Simulation summary

Within GGA-PBEsol, CsRbHfCl4Br2 in I-4m2 is found to have an average high-frequency dielectric constant of 3.156, a zero-frequency electronic refractive index (directional average) of 1.776 and a birefringence Δn (ne − no) of 0.041.
Within GGA-PBEsol, AgGa5S4Se4 in P-42m (remark: doubtful) is found to have an average high-frequency dielectric constant of 7.703 and a zero-frequency electronic refractive index (directional average) of 2.776.
Li2CdSiSeSTe2 in Cm was studied in r²SCAN (remark: doubtful), where its average high-frequency dielectric constant equals 5.710 and its zero-frequency electronic refractive index (directional average) equals 2.389.
CdZnSnSe4 in I-4 (+2% biaxial strain in the (001) plane) was studied in r²SCAN (remark: doubtful), where its average high-frequency dielectric constant equals 6.944 and its zero-frequency electronic refractive index (directional average) equals 2.635.
Fr2AsOCl4F in I4mm was studied in GGA-PBEsol, where its average high-frequency dielectric constant equals 2.917, its zero-frequency electronic refractive index (directional average) equals 1.708 and its birefringence Δn (ne − no) equals -0.084.
GaAsO4 in I41/amd was studied in r²SCAN, where its average high-frequency dielectric constant equals 3.961 and its zero-frequency electronic refractive index (directional average) equals 1.990.
Cs2SeCl4Br2 in I4/mmm was studied in LDA, where its average high-frequency dielectric constant equals 3.717, its zero-frequency electronic refractive index (directional average) equals 1.928 and its birefringence Δn (ne − no) equals 0.106.
CsRb2InBr4 in P2/m (+2.4% uniaxial strain along [010]) was studied in r²SCAN, where its average high-frequency dielectric constant equals 2.892 and its zero-frequency electronic refractive index (directional average) equals 1.701.